DFT results

Formula; Space group; System; Theory; Surface energy per unit area [J/m^2]
Ti2Pd3; Cmcm; (001)-oriented surface, 4.6 Å thick; DFT-PBEsol; 1.73